Calculated properties

According to rev-vdW-DF2, Al(CH3)3* dissociation into Al(CH3)2* and CH3* on Br-precovered Mo(321) (6.3 Br/nm²) (1.11 nm² cell) (remark: this method missed its lab check on clean surfaces' barriers; an adsorbed state may be short-lived) has an activation barrier relative to the adsorbed reactant of 0.16 eV. At the HSE06 level, Rh substituting for Al (RhAl) in alpha-Al2O3 (No. 167) (charge -2, spin 1, about C3 symmetry, nucleus: Al with 6 O at 1.81 to 2.08 Å, 2.75 Å from the atom with the most spin, mean of 3 alike) (remark: the isotropic part lacks core polarization) shows an aluminum-27 A-tensor principal value closest to zero of -0.75 MHz, an intermediate-magnitude principal value of the ²⁷Al hyperfine tensor of -3.04 MHz and a principal ²⁷Al hyperfine coupling of largest magnitude of -3.15 MHz. According to HSE06+D3(BJ)//r2SCAN+rVV10, Au ad-cluster of 2 atoms on Si(111) with full H termination, one H to each top Si atom (lowest form found, including any reaction with the surface) (remark: the same calculation in r2SCAN+rVV10 missed its lab check; it reacts with the surface, and a lower structure may well be missing) has a −E_form per atom of the adsorbed cluster, relative to isolated adatoms (positive = stable) of 1.11 eV. At the r2SCAN+rVV10 level, the band of the antisymmetric C-H stretch of CH3 bonded to N (the higher in wavenumber of 2 such; 5 modes per cell) at the reacting site before the step O-Mo(NMe2)3* → O-MoH(NMe2)2* + MeN=CH2 (earlier: Mo(NMe2)4 binds at O-H and loses NMe2 as HNMe2) on hydroxylated α-cristobalite SiO2(101) (single silanols, 4.9 OH/nm²) (1.6 nm² cell) (remark: such values missed their lab check in r2SCAN+rVV10) shows an intensity-weighted mean harmonic frequency of 3102 cm⁻¹, an anharmonic frequency (Morse estimate) of 2971 cm⁻¹ and a harmonic vibrational frequency upon H-to-D isotopic substitution of 2296 cm⁻¹. According to LAK ΔSCF on r2SCAN geometries, an O atom (bonded to 3 Zr at 2.10 to 2.26 Å and 1 Y at 2.25 Å; bonded to the added Y; 4.5 Å into the monoclinic ZrO2(010) from the electrode's outer plane) at Y on Zr's site (2.9 Å into the monoclinic ZrO2(010) from the electrode's outer plane) in a stack of monoclinic ZrO2(010) between TiN(001) electrodes with 5.5 more O per nm² (remark: atoms' shifts narrowly missed their lab check; one small model of the interface; the oxide's binding energies are probably too high) has a Fermi-level-referenced O 1s binding energy (calibrated with one measured line) of 530.68 eV. At the ωB97M-V//r2SCAN+rVV10 level, the reaction Zr* + F* + H2O(g) → Zr(OH)* + HF(g) at a top Zr atom (originally bonded to 6 F; already out on the surface, 6.4 Å from its lattice site) on fluorinated monoclinic ZrO2(-111), with 18.0 F per nm² (in a rebuilt form of the surface, 1.33 nm² cell) (remark: not checked against measurements; includes a rearrangement of the surface; the surface has many rebuilt forms, and lower ones may exist; the surface is metastable, as it has a lower form) shows a ligand-uptake reaction energy of 0.21 eV. At the CCSD(T)//ωB97X-D3(BJ) level, the gas-phase dissociative electron attachment e⁻ + Si(SiMe3)F3 → SiF3 + SiMe3⁻ (remark: not checked against measurements) shows a 0 K thermochemical threshold energy of 2.85 eV. According to BEEF-vdW on rev-vdW-DF2 geometries, an ordered monolayer of the phosphonic acid C8H19O3P (R-PO(OH)2 → RPO3* + H2, R = octyl) on Al(111) (clean surface) (remark: not checked against measurements; a thicker slab binds a little more weakly; a small difference, which magnifies errors; at one density or more, the molecules pull a cation off the surface, and may etch it) has a differential reaction energy per molecule from 4.15 to 4.84 molecules/nm² (negative = favorable) of -8.0 eV. At the level of a mean-field microkinetic model on rev-vdW-DF2 (worse than guessing on published processes), thermal ALD Co on Co(0001) substrates, precursor CoCp2 with O2 as first and CH3OH as second coreactant (doses: 10 Pa for 2 s then 100 Pa for 10 s then 100 Pa for 10 s, with 5 s purges) (remark: this model missed its lab check; may miss an oxide, with no Hubbard U; the model has no sink for the precursor's carbon, so any that stays limits growth; saturation is unsure, as dense layers rebuild the surface; no growth of Co, with solid Co3O4 favoured; that may be false, as this functional puts deposition too far uphill) shows a net Co GPC at 100 °C of 0.00 atoms/nm². At the LC-ωPBE-D3(BJ)/SMD//B3LYP-D4 level, Nb–O bond cleavage in NbO(OH)2-ONbO(OH)2 (a cluster model of Nb2O5) by H3PO4 in aqueous solution (3 further explicit waters, etchant at 1 mol/L, a path on which the metal first binds the new group) (remark: this method missed its lab check; the change with temperature is unreliable; the metal has fewer neighbors than in many solids, so may react far more easily than its film; the metal may hold too few waters; ωB97M-V's barriers on metals are below measured ones; forms with a further bridge, which can be much lower, were left out) shows a common logarithm of the transition-state theory (TST) rate per bond per second in 1 molar etchant at 80 °C of 7.3 and a common logarithm of the transition-state theory (TST) rate per bond per second in 1 molar etchant at 160 °C of 8.2. At the PBE0-D3(BJ)//ωB97X-D3(BJ) level, the product complex of the gas-phase ligand exchange Nb(N(CH3)2)5 + Al(CH3)3 → Nb(N(CH3)2)4(CH3) + Al(N(CH3)2)(CH3)2 (singlet) (remark: not checked against measurements) shows an enthalpy at 298 K with respect to the infinitely separated reactants of -76.3 kJ/mol. According to r2SCAN on r2SCAN+rVV10 geometries, a surface O atom (bonded to Ga, and to Ti of the adsorbate; 0.5 Å below the adsorbate-free surface's top heavy atom) beside the adsorbed product of the step O-Ti(OiPr)3* + H2O → O-Ti(OH)(OiPr)2* + iPrOH (earlier: Ti(OiPr)4 binds at O-H and loses OiPr as iPrOH) on amorphous InGaZnO4 with a surface OH density of 6.9 nm⁻² (coverage 0.86 per nm²) (remark: one small patch, and a learned potential made the glass; the surface is metastable, as it has a lower form; the product may have lower forms) has a Bader effective charge of oxygen in the ground state of -1.16 e and an atoms-in-molecules (AIM) charge on O with the core vacancy present and its charge counted of -0.72 e. At the r2SCAN on r2SCAN+rVV10 geometries level, 2H-MoSe2 (P63/mmc) with S on 6.25% of the Se sites (2.0×10²¹ cm⁻³) (bulk layered crystal, periodic array of neutral dopants, at the undoped r2SCAN+rVV10 lattice, no spin-orbit coupling) (remark: not checked against measurements) shows a ΔE of the lowest split CBM level (doped minus undoped) of 0.008 eV, an unfolded spectral weight of the lowest component of the split conduction band minimum of 88 %, a shift of the second-lowest split CBM level upon doping of 0.067 eV and an unfolded spectral weight of the second-lowest component of the split conduction band minimum of 7 %. According to harmonic transition-state theory on RPBE//rev-vdW-DF2, the reaction CO* → C* + O* on Si-terminated TaSi2(10-12) precovered with 5.9 O per nm² (1.53 nm² cell) (remark: the barrier may be too high, as the path starts above the reactants' lowest state; the surface itself rearranges; any barrier to entering the layer is left out) has a log10 of the unblocked reaction probability per gas-surface encounter at 300 °C (no blocking by the layer) of -8.4. According to r2SCAN, vanadium (V, which isn't a vacancy) on Si's site next to a vacancy of C in 4H-SiC (P63mc) (on the hexagonal site of C and the hexagonal site of Si, net spin 1 μB at charge +2 and 2 μB at charge +1, in a metastable form at charge +2) (remark: one charge would lose its carrier to a band; this method missed its lab check) has a (1+/2+) level relative to the valence band maximum of -0.16 eV and a (1+/2+) level's depth below the conduction band minimum of 2.77 eV. According to harmonic transition-state theory on rev-vdW-DF2, the reaction RhCl(CO)2* + O* → RhCl(CO)* + CO2* on Rh(111) precovered with 9.9 O per nm² (1.01 nm² cell) (remark: this method missed its lab check on clean surfaces' barriers; the layer rearranges into a higher form than its reference, and a lower one may exist; the search may have missed a lower arrangement of the layer; the barrier may be too low, as DFT didn't follow the whole path; DFT didn't follow the whole path; may be too fast, as any rise to the separated fragments isn't counted) has a lg(k_f/s⁻¹) at 200 °C, site-normalised, unit coverages of -0.9, a lg(k_f/s⁻¹) at 300 °C, site-normalised, unit coverages of 1.5 and a lg(k_f/s⁻¹) at 400 °C, site-normalised, unit coverages of 3.2. At the HSE06 on r2SCAN geometries level, an O atom (bonded to 1 In, 1 Ga and 1 Zn at 1.83 to 2.17 Å) in amorphous In-Ga-Zn-O (In:Ga:Zn = 1:3:6) (defect-free, quenched sample 6) (remark: such values missed their lab check; a learned potential made the glass) shows a ¹⁷O NMR quadrupolar coupling parameter C_Q of 5.01 MHz. According to PBEsol on r2SCAN geometries, interstitial Li in amorphous Cu50Ta50 (relaxed from the largest voids, mean over sites) (remark: the same calculation in r2SCAN missed its lab check; a learned potential made the glass; single hops understate the barrier to diffusion) has a minimum single-hop barrier of 0.91 eV. At the DD-PBE0 on HSE06 geometries level, a N–La defect pair (NO–LaHf) in monoclinic HfO2 (No. 14) (charge -1, spin 1/2, on the O site with 4 Hf at a mean 2.20 Å, about C1 symmetry, nucleus: La with 6 O at 2.23 to 2.44 Å and 1 N at 2.42 Å, part of the defect, 2.42 Å from the atom with the most spin) (remark: this charge is never the stable one) shows a local spin population from Voronoi analysis of 0.053 electrons. At the HSE06 on r2SCAN+rVV10 geometries level, Ga-La co-doped wurtzite AlN with 4.17% Ga and 4.17% La on the cation sites (stress-free, one quasi-random Al44Ga2La2N48 cell, lowest unconstrained path found for polarization reversal in 48 formula units) (remark: not checked against measurements) shows an activation barrier for ferroelectric switching of 78.2 meV per formula unit. According to rev-vdW-DF2//r2SCAN+rVV10, the reaction Mg(CH3COO)* + F* → Mg vacancy + MgF(CH3COO)(g) at a top Mg atom (originally bonded to 5 F) on MgF2(110) slab (1.58 nm² cell) (remark: not checked against measurements) has an etch product desorption energy of 5.39 eV. At the r2SCAN level, (Mg, Hf)-codoped wurtzite AlN (12.5% and 12.5% of cation sites, respectively) with alternating doped and undoped basal planes (stress-free, Al36Mg6Hf6N48 cell, uniform polarization reversal through the layered hexagonal structure) (remark: not checked against measurements) shows an activation barrier for ferroelectric switching of 151.8 meV per formula unit, an energy difference between the reversed and initial states at fixed dopant positions of 0.0 meV per formula unit and a P_s = ΔP/2 along the c axis of 123.8 μC/cm². At the binary-encounter-Bethe (BEB) theory on Hartree-Fock orbitals with an ωB97M-V threshold level, gaseous PbBr3 (name: lead tribromide) (remark: this method missed its lab check; too low, as an outer core shell is left out) shows a peak electron-impact total ionization cross section (TICS) of 15.4 Å². At the RPBE at r2SCAN's lattice level, a Zn–N defect pair (ZnGa–NP) in GaP (charge -1, C3v symmetry, local vibrational mode: the 2nd highest of 2) shows a harmonic vibrational frequency (64-site supercell, single k-point) of 448 cm⁻¹. According to HSE06 ΔSCF, an O atom (bonded to 1 Zn at 2.04 Å and 2 In at 2.11 to 2.16 Å; 2.8 Å from the defect's centre; 2.6 Å into the amorphous InGaZn4O7 from the interface) at interstitial O (charge -2; 2.2 Å into the amorphous InGaZn4O7 from the interface) in a stack of a-Al2O3 on a-InGaZn4O7 (remark: atoms' shifts narrowly missed their lab check; one small model of the interface; includes a wider rearrangement of the stack) has a ΔBE(O 1s) vs. the interior mean of defect-free amorphous InGaZn4O7 of -1.11 eV. According to LAK on r2SCAN geometries, a Ga atom (bonded to 4 O; 3.74 Å from the defect) at an O vacancy holding one H (charge -1; as H on metal; the missing O was bonded to 3 Ga and 1 Zn; nearest metals Ga at 1.5 Å, Ga at 1.8 Å, Zn at 2.2 Å, Ga at 2.4 Å and Zn at 3.4 Å) in amorphous In-Ga-Zn-O (In:Ga:Zn = 1:4:1) (remark: such values missed their lab check; a learned potential made the glass; it may ionize in a larger cell; metals trap two of the electrons, and in HSE06 such forms are almost never as stable as charge +1) has a C_Q(⁷¹Ga) of -13.0 MHz. According to DD-r2SCAN, Mn on Ga's site next to Sn on Ga's site in wurtzite GaN (P63mc) (net spin 4 μB at charge +1 and 5 μB at charge 0) has a mass-weighted atomic displacement between the relaxed +1 and 0 charge states of 1.38 amu^½ Å and a maximum atomic displacement between charge states +1 and 0 of 0.16 Å. At the HSE06 on r2SCAN geometries level, an O atom (neighbours Ga at 1.81 Å (which has 4 O), Ga at 1.85 Å (5 O), Zn at 1.95 Å (4 O); 3.09 Å from the defect) at an O vacancy holding one H (charge 0; as H on metal; the missing O was bonded to 2 Ga and 2 Zn; nearest metals Zn at 1.8 Å, Ga at 1.9 Å, Ga at 2.0 Å, Zn at 2.2 Å and Ga at 3.3 Å) in amorphous Ga-Zn-O with Ga:Zn = 5:1 (remark: a learned potential made the glass; it may ionize in a larger cell; this form is never the stable one in HSE06) shows a s-orbital spin population in the atom's PAW sphere of 0.007 electrons and a p-electron spin moment of the atom within its PAW sphere of 0.048 electrons. According to HSE06, an As vacancy near the interface of Al2O3 on In-terminated InAs(001) (5.1 Å into the InAs from interface 1, the upper cation-terminated (001) face of InAs against Al2O3, at a site bonded to 4 In) (remark: one site in one model; the defect moves or rebonds away from this site) has a total spin moment in charge state -3 of 0.00 Bohr magnetons and a closest In–In distance across the vacancy at charge -3 of 2.82 Å. According to r2SCAN on HSE06 geometries, a vacancy–F defect pair (VMg–FO) in MgO (charge +2, spin 3/2, about C2v symmetry, nucleus: O with 5 Mg at 2.13 to 2.25 Å, 2.96 Å from the atom with the most spin) (remark: HSE06, which gave the structure, may spread the hole too far) has a nuclear quadrupole coupling constant of ¹⁷O of -10.6 MHz and a local spin population from Voronoi analysis of 0.620 electrons. At the HSE06 on r2SCAN geometries level, an In atom (neighbours O at 2.07, 2.11, 2.22, 2.22, 2.26 and 2.30 Å; nearest metal Ga at 3.06 Å; 2.69 Å from the defect) at interstitial H (charge +1; as a hydroxyl; nearest metals In at 2.4 Å, In at 2.6 Å, In at 2.7 Å, Ga at 2.8 Å and Ga at 2.8 Å) in amorphous In-Ga-Zn oxide (In:Ga:Zn = 4:1:1) (remark: such values missed their lab check, which had only other elements; a learned potential made the glass; includes a lasting rearrangement of the glass) shows a ¹¹⁵In nuclear quadrupole coupling constant (C_Q) of 147 MHz and a quadrupolar asymmetry parameter η_Q of 0.83. At the r2SCAN level, anatase TiO2 (I41/amd) with F on 0.781% of the O sites (4.6×10²⁰ cm⁻³) (periodic array of neutral dopants, at the undoped r2SCAN lattice, no spin-orbit coupling) (remark: not checked against measurements) shows a VBM energy of the doped crystal relative to the pristine VBM, after alignment at the host cores of -0.024 eV, a Bloch character retained by the valence band edge of 99 %, a F character of the VBM of 0.0 %, a shift of the conduction band minimum on doping, referenced to the host atomic cores of 0.015 eV, a band-unfolding weight of the CBM state of 99 % and a fluorine character of the conduction band edge of 0.0 %.